compound	space group	system	functional	remark	volume [Å³/atom]
ZrSi2O6	No. 162	-	DFT (PBEsol)	-	9.5
Mg2La2Ag3AuGa2	No. 5	-	r2SCAN meta-GGA	-	22.3
CdGa4Bi4Te	No. 160	(11-20) in-plane biaxial strain of +1.5%	r2SCAN meta-GGA	-	33.4
Cs2LiInF6	No. 164	-	optB88-vdW	-	18.1
ordered In0.4Al0.6N	No. 160	(0001) in-plane biaxial strain of +1%	DFT (PBEsol)	-	12.6
Al2SnSe	No. 122	(110) in-plane biaxial strain of +1%	vdW-DF2	-	30.9
Li3Ag2AuAt6	No. 157	-	DFT (PBEsol)	-	35.6
NiCuAl2	No. 123	-	PET-OMat-S (machine-learned potential)	-	12.5
SnPbGe2Si8	No. 1	-	DFT (PBEsol)	-	22.8
TiHf2B6	No. 191	-	r2SCAN+D3(BJ)-ATM	-	9.4
Cd2La3In	No. 123	-	r2SCAN+rVV10	-	30.0
HfPt2S2Se4	No. 156	-	rVV10	-	22.5
NiAlP	No. 216	-	AM05	-	13.3
LiMgSb	No. 186	-	PET-OMat-S (machine-learned potential)	-	24.6
Cu2PbTe3	Imm2	-	DFT (PBEsol)	-	28.9
ordered MgS0.2Se0.8	No. 71	+1.2% uniaxial deformation along [010]	PET-OMat-S (machine-learned potential)	-	20.4
BaTiP2O8	No. 164	-	SOGGA11	-	15.8
Cu3AgIn	Cm	at 20 GPa	DFT-LDA	doubtful: it relaxed to a cell whose proportions differ from the given one's by over 8%	12.4
Zn2Hg2SeTe3	No. 156	(10-10) in-plane biaxial strain of -2.4%	Stillinger-Weber (force field)	-	28.8
CaMn2P2	No. 164	-	DFT-LDA	-	15.7
In4Sb3As	P3m1	-	PET-OMat-S (machine-learned potential)	-	34.8
Sc6TaO12	No. 148	-	HSE06 hybrid DFT	-	11.4
SiGe	Pmma	-	GFN1-xTB (tight binding)	-	23.1
Sr2Au4ZnAgAl4	No. 12	-	vdW-DF2	-	23.1